Calculated properties

Within r2SCAN ΔSCF on r2SCAN+rVV10 geometries, a Si atom (bonded to H, and to O and 2 Ru of the surface) of intact adsorbed SiH2 on Ru(0001)-(2×2) with 0.25 ML of O in hcp sites (adsorbed at an areal density of 0.99/nm²) (remark: not checked against measurements; a bond of the surface opens) is found to have a shift in Si 2p3/2 core ionisation energy (binding energy plus adsorbate-free surface work function) relative to silicon attached to 2 H in SiH₂ gas of -3.40 eV, an initial-state Si 2p3/2 binding energy shift (vs. Si bound to 2 H in gaseous SiH₂, work function of the adsorbate-free surface added) of 0.46 eV and a final-state (FS) term of the Si 2p3/2 CLS (ref. Si bound to 2 H in SiH₂ gas, adsorbate-free surface WF added) of -3.86 eV.

A Si atom (in H8NSi3; bonded to 3 H and N; one of 2 alike) of the adsorbed product of the step N-H* + SiH3(NSi2H6) → N-SiH2(NSi2H6)* + H2 on β-Si3N4(0001) with 6.0 NH2 and 6.0 NH per nm² (coverage 0.67 per nm²) was studied in PBEsol ΔSCF on r2SCAN+rVV10 geometries (remark: not checked against measurements; the product may have lower forms), where its Si 2p3/2 binding energy shift relative to Si bonded to 3 H and N in gas-phase SiH₃(NSi₂H₆) equals -1.52 eV.